{"formula": "tetragonal La4Ni3Sb8", "sg": "P-4m2", "case": "Sb-121 Mossbauer data", "xc": "r²SCAN+rVV10", "mean isomer shift against InSb [mm/s]": 0.08}
{"formula": "V2PtN", "sg": "P63/mmc", "xc": "r²SCAN", "absorption of a small sphere in water (400 to 700 nm) [μm²/μm³]": 12, "absorption of a small sphere in water (700 to 1350 nm) [μm²/μm³]": 3.7}
{"formula": "Y2PdSi3", "sg": "Imm2", "xc": "r²SCAN", "field gradient Vzz (Pd) [×10²¹ V/m²]": 10.8, "field gradient's asymmetry (Pd)": 0.18, "quadrupole coupling size (Pd) [MHz]": 173, "highest NQR line (Pd) [MHz]": 51.5}
{"formula": "triclinic Mn8O21", "sg": "P-1", "xc": "r²SCAN+U shifted to the HSE06 gap", "refractive index at 589 nm (at 44° from a)": 1.76, "refractive index at 589 nm (at 11° from b)": 2.71, "refractive index at 589 nm (at 47° from a)": 2.98}